Relaxed structures from a DFT study of these cases, among others:
- the reaction O(surface) + 2 HBr(g) → 2 Br(surface) + H2O(g) on initially bare wurtzite ZnO(10-10), after replacing 0.7 O per nm² by 2 Br each
- the reaction O(surface) + Br2(g) → 2 Br(surface) + 1/2 O2(g) on initially bare wurtzite ZnO(10-10), after replacing 0.7 O per nm² by 2 Br each
- the removal of one surface atom as ZnBr2(g) on initially bare wurtzite ZnO(10-10), after replacing 0.7 O per nm² by 2 Br each
- the reaction O(surface) + 2 HBr(g) → 2 Br(surface) + H2O(g) on initially bare wurtzite ZnO(10-10), after replacing 1.5 O per nm² by 2 Br each
- the reaction O(surface) + Br2(g) → 2 Br(surface) + 1/2 O2(g) on initially bare wurtzite ZnO(10-10), after replacing 1.5 O per nm² by 2 Br each
- the removal of one surface atom as ZnBr2(g) on initially bare wurtzite ZnO(10-10), after replacing 1.5 O per nm² by 2 Br each
- the reaction O(surface) + 2 HBr(g) → 2 Br(surface) + H2O(g) on initially bare wurtzite ZnO(10-10), after replacing 3.0 O per nm² by 2 Br each
- the reaction O(surface) + Br2(g) → 2 Br(surface) + 1/2 O2(g) on initially bare wurtzite ZnO(10-10), after replacing 3.0 O per nm² by 2 Br each

They can include metastable forms and reference structures, such as a clean host or a free molecule. Learned potentials proposed many of the starting structures, and made any amorphous part.

The surface at one coverage (Br2O63Zn64), relaxed in r2SCAN+rVV10 with the first 64 atoms held:
129
Lattice="12.9027 0 0 0 10.3924 0 0 0 29" pbc="T T F"
O 1.611 1.972 2
O 4.837 1.972 2
O 8.062 1.972 2
O 11.288 1.972 2
O 1.611 7.168 2
O 4.837 7.168 2
O 8.062 7.168 2
O 11.288 7.168 2
Zn 1.607 0.163 2.344
Zn 4.833 0.163 2.344
Zn 8.059 0.163 2.344
Zn 11.284 0.163 2.344
Zn 1.607 5.359 2.344
Zn 4.833 5.359 2.344
Zn 8.059 5.359 2.344
Zn 11.284 5.359 2.344
Zn 3.224 2.578 2.815
Zn 6.45 2.578 2.815
Zn 9.675 2.578 2.815
Zn 12.901 2.578 2.815
Zn 3.224 7.774 2.815
Zn 6.45 7.774 2.815
Zn 9.675 7.774 2.815
Zn 12.901 7.774 2.815
O 3.22 4.541 2.964
O 6.446 4.541 2.964
O 9.671 4.541 2.964
O 12.897 4.541 2.964
O 3.22 9.737 2.964
O 6.446 9.737 2.964
O 9.671 9.737 2.964
O 12.897 9.737 2.964
O 0.003 1.941 4.765
O 3.228 1.941 4.765
O 6.454 1.941 4.765
O 9.68 1.941 4.765
O 0.003 7.137 4.765
O 3.228 7.137 4.765
O 6.454 7.137 4.765
O 9.68 7.137 4.765
Zn -0.001 5.179 4.878
Zn 3.225 5.179 4.878
Zn 6.45 5.179 4.878
Zn 9.676 5.179 4.878
Zn -0.001 10.376 4.878
Zn 3.225 10.376 4.878
Zn 6.45 10.376 4.878
Zn 9.676 10.376 4.878
Zn 1.616 2.556 5.675
Zn 4.841 2.556 5.675
Zn 8.067 2.556 5.675
Zn 11.293 2.556 5.675
Zn 1.616 7.752 5.675
Zn 4.841 7.752 5.675
Zn 8.067 7.752 5.675
Zn 11.293 7.752 5.675
O 1.612 4.53 5.758
O 4.838 4.53 5.758
O 8.064 4.53 5.758
O 11.289 4.53 5.758
O 1.612 9.726 5.758
O 4.838 9.726 5.758
O 8.064 9.726 5.758
O 11.289 9.726 5.758
O 8.049 7.117 7.537
O 11.301 7.111 7.546
O 1.617 1.928 7.56
O 4.852 1.953 7.563
O 8.053 1.954 7.566
O 11.293 1.953 7.558
Zn 11.298 5.147 7.64
Zn 1.606 5.171 7.64
Zn 4.839 5.16 7.639
Zn 8.075 5.162 7.625
O 1.584 7.147 7.589
O 4.857 7.132 7.594
Zn 1.614 10.34 7.646
Zn 4.82 10.368 7.62
Zn 8.05 10.371 7.618
Zn 11.326 10.371 7.617
Zn 3.218 7.785 8.447
Zn 9.678 7.764 8.416
O 9.681 9.723 8.435
Zn 0.008 2.578 8.455
Zn 3.226 2.569 8.452
Zn 6.461 2.603 8.476
Zn 9.67 2.581 8.458
O 3.227 4.533 8.54
Zn 6.493 7.742 8.51
Zn 12.851 7.765 8.534
O 0.005 9.728 8.545
O 6.439 9.699 8.482
O 0.003 4.54 8.564
O 9.664 4.544 8.58
O 6.475 4.578 8.608
O 3.235 9.745 8.559
O 6.354 1.876 10.317
O 9.758 1.859 10.293
O 9.592 7.184 10.264
Zn 9.831 10.247 10.323
O 0.008 1.919 10.356
O 3.239 1.941 10.372
Zn 9.784 5.277 10.428
O 3.195 7.135 10.361
Zn 6.3 10.264 10.362
Zn 0.009 5.188 10.517
Zn 3.187 5.173 10.476
Zn 6.411 5.261 10.466
O 12.8 7.149 10.457
O 6.579 7.218 10.491
Zn 0.007 10.332 10.502
Zn 3.224 10.359 10.52
Zn 1.608 2.734 10.985
Zn 11.29 2.739 10.975
Zn 4.841 2.804 10.982
Zn 1.555 7.93 11.002
Zn 4.833 7.861 11.018
Zn 8.067 1.787 11.18
O 8.062 10.079 11.188
O 1.609 4.547 11.326
O 4.831 4.623 11.293
O 11.29 4.551 11.301
O 1.622 9.745 11.324
O 4.809 9.681 11.348
O 11.324 9.694 11.286
Zn 11.156 7.818 11.376
Zn 8.177 8.102 11.362
Br 8.072 4.187 12.051
Br 9.543 7.523 13.318

The surface at one coverage (Br4O62Zn64), relaxed in r2SCAN+rVV10 with the first 64 atoms held:
130
Lattice="12.9027 0 0 0 10.3924 0 0 0 29" pbc="T T F"
O 1.611 1.972 2
O 4.837 1.972 2
O 8.062 1.972 2
O 11.288 1.972 2
O 1.611 7.168 2
O 4.837 7.168 2
O 8.062 7.168 2
O 11.288 7.168 2
Zn 1.607 0.163 2.344
Zn 4.833 0.163 2.344
Zn 8.059 0.163 2.344
Zn 11.284 0.163 2.344
Zn 1.607 5.359 2.344
Zn 4.833 5.359 2.344
Zn 8.059 5.359 2.344
Zn 11.284 5.359 2.344
Zn 3.224 2.578 2.815
Zn 6.45 2.578 2.815
Zn 9.675 2.578 2.815
Zn 12.901 2.578 2.815
Zn 3.224 7.774 2.815
Zn 6.45 7.774 2.815
Zn 9.675 7.774 2.815
Zn 12.901 7.774 2.815
O 3.22 4.541 2.964
O 6.446 4.541 2.964
O 9.671 4.541 2.964
O 12.897 4.541 2.964
O 3.22 9.737 2.964
O 6.446 9.737 2.964
O 9.671 9.737 2.964
O 12.897 9.737 2.964
O 0.003 1.941 4.765
O 3.228 1.941 4.765
O 6.454 1.941 4.765
O 9.68 1.941 4.765
O 0.003 7.137 4.765
O 3.228 7.137 4.765
O 6.454 7.137 4.765
O 9.68 7.137 4.765
Zn -0.001 5.179 4.878
Zn 3.225 5.179 4.878
Zn 6.45 5.179 4.878
Zn 9.676 5.179 4.878
Zn -0.001 10.376 4.878
Zn 3.225 10.376 4.878
Zn 6.45 10.376 4.878
Zn 9.676 10.376 4.878
Zn 1.616 2.556 5.675
Zn 4.841 2.556 5.675
Zn 8.067 2.556 5.675
Zn 11.293 2.556 5.675
Zn 1.616 7.752 5.675
Zn 4.841 7.752 5.675
Zn 8.067 7.752 5.675
Zn 11.293 7.752 5.675
O 1.612 4.53 5.758
O 4.838 4.53 5.758
O 8.064 4.53 5.758
O 11.289 4.53 5.758
O 1.612 9.726 5.758
O 4.838 9.726 5.758
O 8.064 9.726 5.758
O 11.289 9.726 5.758
O 8.055 1.941 7.547
O 11.302 1.927 7.547
O 1.604 7.138 7.547
O 4.851 7.123 7.547
O 1.579 1.952 7.581
O 4.886 1.959 7.598
Zn 1.613 5.167 7.63
Zn 4.851 5.152 7.629
Zn 8.041 5.183 7.617
Zn 11.295 5.181 7.618
O 8.03 7.148 7.581
O 11.337 7.155 7.598
Zn 11.302 10.348 7.629
Zn 1.589 10.379 7.617
Zn 4.844 10.377 7.619
Zn 8.065 10.363 7.63
Zn 3.225 2.563 8.434
Zn 9.678 2.587 8.434
Zn 3.227 7.783 8.435
Zn 9.677 7.76 8.434
Zn 12.858 2.59 8.515
O 3.231 4.512 8.492
O 12.896 4.548 8.522
O 9.656 4.564 8.522
Zn 6.406 7.786 8.515
O 6.445 9.745 8.523
O 9.682 9.709 8.492
O 3.204 9.761 8.522
Zn 6.515 2.555 8.561
O 6.47 4.535 8.586
Zn 0.064 7.752 8.561
O 0.018 9.732 8.586
O 9.69 1.93 10.237
O 3.239 7.125 10.237
Zn 12.748 0.042 10.419
O 3.211 1.902 10.353
O 12.841 1.983 10.438
Zn 9.791 5.136 10.388
Zn 3.252 5.156 10.403
Zn 6.295 5.238 10.419
O 9.664 7.098 10.352
O 6.388 7.179 10.438
Zn 3.338 10.332 10.389
Zn 9.701 10.353 10.404
O 6.557 1.904 10.481
Zn 12.871 5.092 10.461
O 0.105 7.1 10.48
Zn 6.422 10.288 10.463
Zn 4.874 2.64 10.997
Zn 1.608 2.755 11.002
Zn 11.326 7.839 10.997
Zn 8.059 7.947 11.001
O 4.8 4.459 11.249
O 11.251 9.658 11.249
O 11.295 4.496 11.292
O 1.629 4.591 11.26
O 4.843 9.694 11.292
O 8.081 9.782 11.26
Zn 11.171 2.611 11.381
Zn 4.719 7.808 11.38
Zn 8.207 2.109 11.491
Zn 1.756 7.298 11.491
Br 8.019 4.658 12.086
Br 1.567 9.851 12.086
Br 9.819 1.759 13.316
Br 3.369 6.952 13.315

The surface at one coverage (Br4O62Zn64), relaxed in r2SCAN+rVV10 with the first 64 atoms held:
130
Lattice="12.9027 0 0 0 10.3924 0 0 0 29" pbc="T T F"
O 1.611 1.972 2
O 4.837 1.972 2
O 8.062 1.972 2
O 11.288 1.972 2
O 1.611 7.168 2
O 4.837 7.168 2
O 8.062 7.168 2
O 11.288 7.168 2
Zn 1.607 0.163 2.344
Zn 4.833 0.163 2.344
Zn 8.059 0.163 2.344
Zn 11.284 0.163 2.344
Zn 1.607 5.359 2.344
Zn 4.833 5.359 2.344
Zn 8.059 5.359 2.344
Zn 11.284 5.359 2.344
Zn 3.224 2.578 2.815
Zn 6.45 2.578 2.815
Zn 9.675 2.578 2.815
Zn 12.901 2.578 2.815
Zn 3.224 7.774 2.815
Zn 6.45 7.774 2.815
Zn 9.675 7.774 2.815
Zn 12.901 7.774 2.815
O 3.22 4.541 2.964
O 6.446 4.541 2.964
O 9.671 4.541 2.964
O 12.897 4.541 2.964
O 3.22 9.737 2.964
O 6.446 9.737 2.964
O 9.671 9.737 2.964
O 12.897 9.737 2.964
O 0.003 1.941 4.765
O 3.228 1.941 4.765
O 6.454 1.941 4.765
O 9.68 1.941 4.765
O 0.003 7.137 4.765
O 3.228 7.137 4.765
O 6.454 7.137 4.765
O 9.68 7.137 4.765
Zn -0.001 5.179 4.878
Zn 3.225 5.179 4.878
Zn 6.45 5.179 4.878
Zn 9.676 5.179 4.878
Zn -0.001 10.376 4.878
Zn 3.225 10.376 4.878
Zn 6.45 10.376 4.878
Zn 9.676 10.376 4.878
Zn 1.616 2.556 5.675
Zn 4.841 2.556 5.675
Zn 8.067 2.556 5.675
Zn 11.293 2.556 5.675
Zn 1.616 7.752 5.675
Zn 4.841 7.752 5.675
Zn 8.067 7.752 5.675
Zn 11.293 7.752 5.675
O 1.612 4.53 5.758
O 4.838 4.53 5.758
O 8.064 4.53 5.758
O 11.289 4.53 5.758
O 1.612 9.726 5.758
O 4.838 9.726 5.758
O 8.064 9.726 5.758
O 11.289 9.726 5.758
O 1.56 7.136 7.544
O 4.878 7.128 7.547
O 1.593 1.933 7.552
O 4.853 1.939 7.555
O 8.063 1.927 7.573
O 11.321 1.938 7.576
Zn 1.58 5.174 7.632
Zn 4.864 5.162 7.636
Zn 8.072 5.184 7.638
Zn 11.29 5.183 7.631
O 11.3 7.148 7.556
O 8.062 7.157 7.574
Zn 8.046 10.338 7.642
Zn 1.565 10.36 7.597
Zn 4.892 10.365 7.599
Zn 11.298 10.356 7.636
Zn 3.214 2.627 8.396
Zn 9.697 2.58 8.438
Zn 3.216 7.694 8.401
O 3.226 9.671 8.36
Zn 0.022 2.582 8.523
Zn 6.448 2.585 8.476
O 3.22 4.568 8.499
Zn 9.715 7.748 8.525
Zn 6.448 7.754 8.524
O 6.471 4.546 8.566
O 9.695 4.537 8.576
O 12.87 4.54 8.589
Zn 12.87 7.736 8.581
O 6.44 9.734 8.607
O 9.687 9.744 8.567
O 12.896 9.738 8.606
Zn 3.288 10.38 10.117
O 3.247 1.915 10.233
O 9.654 1.897 10.326
O 3.275 7.114 10.263
O 9.621 7.15 10.346
O 0.121 1.89 10.392
O 6.415 1.911 10.389
Zn 0.164 5.268 10.436
Zn 9.54 5.276 10.426
O 0.091 7.158 10.405
Zn 0.215 10.304 10.45
Zn 9.477 10.316 10.413
Zn 3.242 5.152 10.458
Zn 6.424 5.187 10.521
O 6.389 7.171 10.458
Zn 6.372 10.342 10.545
Zn 8.047 2.726 10.967
Zn 8.083 7.908 11.045
Zn 4.787 2.715 11.064
Zn 11.327 2.204 11.224
Zn 1.683 7.768 11.159
Zn 1.725 2.633 11.271
O 1.656 4.494 11.279
O 4.83 4.539 11.319
O 8.04 4.528 11.311
Zn 4.769 7.822 11.254
O 1.826 9.7 11.295
O 7.97 9.738 11.386
O 4.693 9.771 11.369
Br 11.289 4.429 12.135
Br 11.318 10.167 12.174
Zn 3.208 9.988 12.717
Br 2.853 1.808 13.474
Br 3.318 7.689 13.485

The surface at one coverage (Br8O60Zn64), relaxed in r2SCAN+rVV10 with the first 64 atoms held:
132
Lattice="12.9027 0 0 0 10.3924 0 0 0 29" pbc="T T F"
O 1.611 1.972 2
O 4.837 1.972 2
O 8.062 1.972 2
O 11.288 1.972 2
O 1.611 7.168 2
O 4.837 7.168 2
O 8.062 7.168 2
O 11.288 7.168 2
Zn 1.607 0.163 2.344
Zn 4.833 0.163 2.344
Zn 8.059 0.163 2.344
Zn 11.284 0.163 2.344
Zn 1.607 5.359 2.344
Zn 4.833 5.359 2.344
Zn 8.059 5.359 2.344
Zn 11.284 5.359 2.344
Zn 3.224 2.578 2.815
Zn 6.45 2.578 2.815
Zn 9.675 2.578 2.815
Zn 12.901 2.578 2.815
Zn 3.224 7.774 2.815
Zn 6.45 7.774 2.815
Zn 9.675 7.774 2.815
Zn 12.901 7.774 2.815
O 3.22 4.541 2.964
O 6.446 4.541 2.964
O 9.671 4.541 2.964
O 12.897 4.541 2.964
O 3.22 9.737 2.964
O 6.446 9.737 2.964
O 9.671 9.737 2.964
O 12.897 9.737 2.964
O 0.003 1.941 4.765
O 3.228 1.941 4.765
O 6.454 1.941 4.765
O 9.68 1.941 4.765
O 0.003 7.137 4.765
O 3.228 7.137 4.765
O 6.454 7.137 4.765
O 9.68 7.137 4.765
Zn -0.001 5.179 4.878
Zn 3.225 5.179 4.878
Zn 6.45 5.179 4.878
Zn 9.676 5.179 4.878
Zn -0.001 10.376 4.878
Zn 3.225 10.376 4.878
Zn 6.45 10.376 4.878
Zn 9.676 10.376 4.878
Zn 1.616 2.556 5.675
Zn 4.841 2.556 5.675
Zn 8.067 2.556 5.675
Zn 11.293 2.556 5.675
Zn 1.616 7.752 5.675
Zn 4.841 7.752 5.675
Zn 8.067 7.752 5.675
Zn 11.293 7.752 5.675
O 1.612 4.53 5.758
O 4.838 4.53 5.758
O 8.064 4.53 5.758
O 11.289 4.53 5.758
O 1.612 9.726 5.758
O 4.838 9.726 5.758
O 8.064 9.726 5.758
O 11.289 9.726 5.758
O 1.601 1.955 7.54
O 1.637 7.131 7.544
O 4.827 1.945 7.556
O 8.074 1.959 7.588
O 11.307 1.954 7.581
Zn 1.626 5.177 7.622
Zn 4.849 5.154 7.639
Zn 8.071 5.174 7.626
Zn 11.272 5.161 7.632
O 4.863 7.131 7.577
O 8.076 7.145 7.569
O 11.289 7.124 7.552
Zn 1.645 10.389 7.587
Zn 4.783 10.37 7.636
Zn 8.08 10.387 7.619
Zn 11.246 10.376 7.597
Zn 6.467 7.825 8.398
O 12.899 9.674 8.353
Zn 6.429 2.527 8.5
Zn 0.029 2.595 8.522
Zn 3.203 2.586 8.489
Zn 9.703 2.578 8.523
O 0.013 4.558 8.54
Zn 0.015 7.705 8.492
Zn 3.225 7.757 8.515
O 6.455 9.772 8.536
O 6.483 4.516 8.577
O 9.646 4.538 8.575
O 3.226 4.558 8.562
Zn 9.693 7.728 8.566
O 3.19 9.719 8.553
O 9.656 9.723 8.566
Zn 0.04 10.368 10.115
O 3.128 1.863 10.261
O 0.1 1.913 10.372
O 6.355 1.938 10.403
O 9.773 1.872 10.37
Zn 3.364 5.199 10.438
Zn 9.803 5.226 10.44
Zn 12.776 5.19 10.402
O 0.094 7.124 10.373
O 3.192 7.124 10.353
O 9.814 7.111 10.372
Zn 9.85 10.288 10.416
Zn 6.212 10.354 10.384
Zn 6.371 4.803 10.489
Zn 3.073 10.306 10.49
Br 6.712 7.219 10.843
O 11.287 4.416 11.248
O 11.459 9.687 11.194
Zn 8.081 2.114 11.251
Zn 11.384 2.548 11.325
O 4.785 4.33 11.3
Zn 11.329 7.729 11.294
O 4.706 9.746 11.261
Zn 4.641 2.439 11.405
Zn 1.624 7.764 11.413
O 1.39 9.731 11.406
Zn 1.666 2.191 11.527
Zn 4.459 7.94 11.663
Br 1.56 4.6 12.101
Br 8.131 4.301 12.244
Br 8.087 10.18 12.206
Zn 12.751 9.898 12.723
Br 3.315 1.685 13.353
Br 3.043 7.545 13.528
Br 12.17 1.669 13.556
Br 12.156 7.748 13.651

The surface at one coverage (Br8O60Zn64), relaxed in r2SCAN+rVV10 with the first 64 atoms held:
132
Lattice="12.9027 0 0 0 10.3924 0 0 0 29" pbc="T T F"
O 1.611 1.972 2
O 4.837 1.972 2
O 8.062 1.972 2
O 11.288 1.972 2
O 1.611 7.168 2
O 4.837 7.168 2
O 8.062 7.168 2
O 11.288 7.168 2
Zn 1.607 0.163 2.344
Zn 4.833 0.163 2.344
Zn 8.059 0.163 2.344
Zn 11.284 0.163 2.344
Zn 1.607 5.359 2.344
Zn 4.833 5.359 2.344
Zn 8.059 5.359 2.344
Zn 11.284 5.359 2.344
Zn 3.224 2.578 2.815
Zn 6.45 2.578 2.815
Zn 9.675 2.578 2.815
Zn 12.901 2.578 2.815
Zn 3.224 7.774 2.815
Zn 6.45 7.774 2.815
Zn 9.675 7.774 2.815
Zn 12.901 7.774 2.815
O 3.22 4.541 2.964
O 6.446 4.541 2.964
O 9.671 4.541 2.964
O 12.897 4.541 2.964
O 3.22 9.737 2.964
O 6.446 9.737 2.964
O 9.671 9.737 2.964
O 12.897 9.737 2.964
O 0.003 1.941 4.765
O 3.228 1.941 4.765
O 6.454 1.941 4.765
O 9.68 1.941 4.765
O 0.003 7.137 4.765
O 3.228 7.137 4.765
O 6.454 7.137 4.765
O 9.68 7.137 4.765
Zn -0.001 5.179 4.878
Zn 3.225 5.179 4.878
Zn 6.45 5.179 4.878
Zn 9.676 5.179 4.878
Zn -0.001 10.376 4.878
Zn 3.225 10.376 4.878
Zn 6.45 10.376 4.878
Zn 9.676 10.376 4.878
Zn 1.616 2.556 5.675
Zn 4.841 2.556 5.675
Zn 8.067 2.556 5.675
Zn 11.293 2.556 5.675
Zn 1.616 7.752 5.675
Zn 4.841 7.752 5.675
Zn 8.067 7.752 5.675
Zn 11.293 7.752 5.675
O 1.612 4.53 5.758
O 4.838 4.53 5.758
O 8.064 4.53 5.758
O 11.289 4.53 5.758
O 1.612 9.726 5.758
O 4.838 9.726 5.758
O 8.064 9.726 5.758
O 11.289 9.726 5.758
O 8.081 1.916 7.549
O 4.848 7.128 7.534
O 1.625 1.938 7.569
O 4.809 1.942 7.551
O 11.306 1.958 7.592
Zn 4.822 5.173 7.607
Zn 8.111 5.188 7.603
O 1.631 7.142 7.55
O 11.29 7.129 7.562
O 8.098 7.159 7.556
Zn 8.057 10.349 7.646
Zn 1.579 10.358 7.604
Zn 4.88 10.376 7.585
Zn 11.282 10.382 7.627
Zn 11.262 5.147 7.657
Zn 1.578 5.184 7.655
Zn 6.446 2.53 8.446
O 6.474 4.484 8.403
O 3.243 9.681 8.381
Zn 0.038 2.608 8.51
Zn 3.22 2.596 8.502
Zn 9.668 2.575 8.49
Zn 0.006 7.712 8.542
Zn 3.246 7.701 8.52
Zn 6.46 7.769 8.484
Zn 9.697 7.763 8.482
O 12.874 9.713 8.548
O 9.645 4.542 8.628
O 3.214 4.559 8.586
O 12.881 4.558 8.596
O 6.442 9.75 8.603
O 9.68 9.748 8.619
Zn 6.566 5.276 10.165
Zn 3.327 10.341 10.155
O 6.369 1.813 10.268
O 0.158 1.871 10.345
O 0.187 7.096 10.334
O 6.413 7.145 10.264
O 3.303 1.913 10.372
O 9.612 1.878 10.357
Zn 3.441 5.231 10.421
O 3.348 7.154 10.413
Zn 0.162 10.268 10.387
Zn 12.565 5.309 10.484
Zn 6.212 10.257 10.485
Zn 9.636 10.29 10.473
Zn 9.573 4.884 10.645
Br 9.792 7.306 10.861
Zn 11.357 2.411 11.125
Zn 7.942 2.428 11.205
O 5.026 4.507 11.211
O 1.797 9.702 11.171
Zn 4.882 2.591 11.269
O 11.239 4.26 11.299
Zn 1.667 7.725 11.289
Zn 1.703 2.221 11.439
O 7.866 4.35 11.402
Zn 5 7.716 11.386
O 4.627 9.665 11.494
Br 1.653 4.593 12.054
Br 7.926 10.058 12.194
Br 11.449 10.334 12.237
Zn 6.359 4.757 12.706
Zn 3.06 9.803 12.75
Br 6.041 2.524 13.574
Br 5.927 6.881 13.595
Br 2.336 1.467 13.7
Br 2.28 7.771 13.723

The surface at one coverage (Br12O58Zn64), relaxed in r2SCAN+rVV10 with the first 64 atoms held:
134
Lattice="12.9027 0 0 0 10.3924 0 0 0 29" pbc="T T F"
O 1.611 1.972 2
O 4.837 1.972 2
O 8.062 1.972 2
O 11.288 1.972 2
O 1.611 7.168 2
O 4.837 7.168 2
O 8.062 7.168 2
O 11.288 7.168 2
Zn 1.607 0.163 2.344
Zn 4.833 0.163 2.344
Zn 8.059 0.163 2.344
Zn 11.284 0.163 2.344
Zn 1.607 5.359 2.344
Zn 4.833 5.359 2.344
Zn 8.059 5.359 2.344
Zn 11.284 5.359 2.344
Zn 3.224 2.578 2.815
Zn 6.45 2.578 2.815
Zn 9.675 2.578 2.815
Zn 12.901 2.578 2.815
Zn 3.224 7.774 2.815
Zn 6.45 7.774 2.815
Zn 9.675 7.774 2.815
Zn 12.901 7.774 2.815
O 3.22 4.541 2.964
O 6.446 4.541 2.964
O 9.671 4.541 2.964
O 12.897 4.541 2.964
O 3.22 9.737 2.964
O 6.446 9.737 2.964
O 9.671 9.737 2.964
O 12.897 9.737 2.964
O 0.003 1.941 4.765
O 3.228 1.941 4.765
O 6.454 1.941 4.765
O 9.68 1.941 4.765
O 0.003 7.137 4.765
O 3.228 7.137 4.765
O 6.454 7.137 4.765
O 9.68 7.137 4.765
Zn -0.001 5.179 4.878
Zn 3.225 5.179 4.878
Zn 6.45 5.179 4.878
Zn 9.676 5.179 4.878
Zn -0.001 10.376 4.878
Zn 3.225 10.376 4.878
Zn 6.45 10.376 4.878
Zn 9.676 10.376 4.878
Zn 1.616 2.556 5.675
Zn 4.841 2.556 5.675
Zn 8.067 2.556 5.675
Zn 11.293 2.556 5.675
Zn 1.616 7.752 5.675
Zn 4.841 7.752 5.675
Zn 8.067 7.752 5.675
Zn 11.293 7.752 5.675
O 1.612 4.53 5.758
O 4.838 4.53 5.758
O 8.064 4.53 5.758
O 11.289 4.53 5.758
O 1.612 9.726 5.758
O 4.838 9.726 5.758
O 8.064 9.726 5.758
O 11.289 9.726 5.758
O 8.063 1.926 7.541
O 4.787 7.142 7.529
O 8.064 7.12 7.534
O 1.645 1.937 7.556
O 4.844 1.92 7.56
O 11.282 1.929 7.56
Zn 8.059 5.147 7.649
Zn 11.283 5.149 7.635
Zn 1.62 5.156 7.632
Zn 4.835 5.178 7.646
O 1.62 7.138 7.576
O 11.269 7.131 7.558
Zn 1.638 10.375 7.616
Zn 4.872 10.353 7.62
Zn 8.09 10.367 7.612
Zn 11.282 10.365 7.638
Zn 0.016 2.531 8.446
Zn 12.896 7.763 8.416
Zn 3.259 2.534 8.519
Zn 6.463 2.583 8.501
Zn 9.647 2.557 8.491
O 0.003 4.507 8.549
O 6.436 4.519 8.494
Zn 6.452 7.707 8.516
Zn 9.649 7.723 8.477
Zn 3.247 7.783 8.484
O 6.498 9.7 8.511
O 3.207 4.515 8.569
O 9.697 4.529 8.568
O 0.021 9.735 8.577
O 9.69 9.704 8.592
O 3.229 9.751 8.569
O 6.143 6.989 10.204
O 0.047 1.844 10.286
O 9.59 1.793 10.293
O 6.449 1.895 10.321
Zn 6.396 10.353 10.334
O 3.265 1.944 10.412
Zn 6.485 5.161 10.45
Zn 0.112 10.255 10.43
Zn 3.443 10.341 10.429
Zn 12.843 4.841 10.467
Zn 3.194 4.865 10.487
Zn 9.592 4.878 10.532
Zn 9.524 10.216 10.453
Br 12.621 7.246 10.748
Br 9.249 7.301 10.833
Br 3.017 7.245 10.899
Zn 11.25 2.218 11.169
O 7.961 4.296 11.234
Zn 1.597 2.329 11.396
Zn 8.043 2.434 11.413
Zn 4.92 2.462 11.359
O 11.243 4.164 11.351
O 1.557 4.31 11.437
O 4.828 4.426 11.359
O 4.945 9.731 11.35
Zn 5.452 7.944 11.649
Br 1.793 10.163 12.236
Br 11.294 10.176 12.184
Br 7.896 10.206 12.304
Zn 5.021 4.82 13.24
Zn 11.107 4.196 13.305
Zn 1.258 4.839 13.288
Br 6.345 6.801 13.61
Br 5.304 2.436 13.78
Br 0.295 2.607 13.816
Br 9.309 2.832 13.864
Br 12.211 6.133 14.113
Br 3.078 5.572 14.566
